| crystal | system | theory | remark | result |
|---|---|---|---|---|
| H-terminated GaN(0001) | reaction H* + H* → H2(g) (recombinative desorption) at two neighbouring top atoms (Sc-H and Ga-H), fractional H surface coverage 0.75, slab supercell with 1.05 nm² surface area per side | ωB97M-V//r2SCAN+rVV10 | not checked against measurements | reaction energy (to the separated products) 1.35 eV; reaction energy (to the adsorbed products, before desorption) 1.07 eV; desorption energy of the gaseous product 0.28 eV |
| Ge(110), with one H on each top Ge atom | etch step (*Ge)(*GeH)2GeF + HF(g) → (*Ge)(*GeH)GeF2 + *GeH2 (HF breaking the Ge-Ge chain bond), 1.36 nm² cell | r2SCAN+rVV10 | - | length of the new Ge-F bond in the product 1.76 Å; length of the new Ge-H bond in the product 1.53 Å |